Calculations on Au5MgSr in I-4m2 with PET-OMAD-S (machine-learned potential) yield an energy of formation of -0.53 eV/atom. With DFT (r2SCAN), we obtain for W3CrTa4N4 in I4mm an energy of formation of -0.81 eV/atom. Calculations on HgSr2AsSb in Cmc2_1 with MACE-MPA-0 (machine-learned potential) yield an energy of formation of -0.82 eV/atom. With DFT (r2SCAN), we obtain for Ni2HfSi2 in P4/nmm an energy of formation of -0.77 eV/atom.